Calculated properties

orthorhombic Hf3As2(013) slab [Pnma] / r2SCAN / surface energy per unit area: 1.4 J m-2